With hybrid DFT (HSE06), we obtain for a Si atom (bonded to 4 O at 1.60 to 1.63 Å; 0.6 Å into the amorphous SiO2 from the interface) in a stack of o-HfO2(100)/a-SiO2 heterostructure (remark: one small model of the interface) a Si IAO charge (ground state) of 1.75 e.